Computed values

Compound	Case	Functional	Remark	Thermochemical threshold energy at 0 K [eV]
gas-phase ion-pair formation e⁻ + SiCl2(py) → SiCl2⁻ + pyridine⁺ + e⁻	py: pyridine	B2GP-PLYP-D3(BJ)//ωB97X-D3(BJ)	not checked against measurements	9.04
the gas-phase ion-pair formation e⁻ + YOCl → YO⁺ + Cl⁻ + e⁻	-	B2GP-PLYP-D3(BJ)//ωB97X-D3(BJ)	not checked against measurements	7.28
the gas-phase ion-pair formation e⁻ + Ir(EtCp)(CO)2 → Ir(EtCp)(CO)⁻ + CO⁺ + e⁻	-	B2GP-PLYP-D3(BJ)//ωB97X-D3(BJ)	not checked against measurements	15.46
gas-phase dissociative ionization e⁻ + In(C5Me5)Me2 → InMe2⁺ + C5Me5 + 2 e⁻	-	ωB97M-V//ωB97X-D3(BJ)	not checked against measurements	8.12
the gas-phase ion-pair formation e⁻ + SnH(NH2) → SnH⁺ + NH2⁻ + e⁻	-	ωB97M-V//ωB97X-D3(BJ)	not checked against measurements	9.77
electron-impact ion-pair formation from gas-phase SnCl₃(OH) yielding SnCl₃⁺ and OH⁻	-	ωB97M-V//ωB97X-D3(BJ)	not checked against measurements	10.56
gas-phase dissociative ionization e⁻ + HfCl3(NMe2) → HfCl3 + NMe2⁺ + 2 e⁻	-	ωB97M-V//ωB97X-D3(BJ)	not checked against measurements; a ground state's spin is unsure; the ion is taken intact, though it has a lower isomer	13.03
the gas-phase dissociative electron attachment e⁻ + SnMe3(OPh) → SnMe2(OPh)⁻ + CH3	-	r2SCAN-D4//ωB97X-D3(BJ)	not checked against measurements	0.32
gas-phase dissociative electron attachment e⁻ + Ta(O)Me → TaMe⁻ + O	-	CCSD(T)//ωB97X-D3(BJ)	not checked against measurements	7.39
gas-phase dissociative electron attachment e⁻ + Nb(NMe2) → Nb + NMe2⁻	-	ωB97M-V//ωB97X-D3(BJ)	not checked against measurements	2.88
the gas-phase dissociative ionization e⁻ + PdO → Pd⁺ + O + 2 e⁻	-	CCSD(T)//ωB97X-D3(BJ)	not checked against measurements; includes a large, rough spin-orbit shift	10.54
the gas-phase dissociative ionization e⁻ + Mo(O2CH) → Mo⁺ + O2CH + 2 e⁻	-	PBE0-D3(BJ)//ωB97X-D3(BJ)	not checked against measurements	10.70